Simulation summary

compound, case, functional, remark, atoms-in-molecules (AIM) charge on Ir in the ground state [e], "QTAIM charge of Ir in the presence of the core hole, including the hole's charge [e]"
clean (111) surface of iridium, "surface Ir atom (bonded to 9 Ir, and to Ta of the adsorbate; 0.1 Å above the adsorbate-free surface's top heavy atom) beside intact adsorbed Ta(NMe2)5, coverage 0.98 per nm²", r2SCAN on r2SCAN+rVV10 geometries, "partly dissociated, with a bond stretched by over 18%", -0.34, -0.47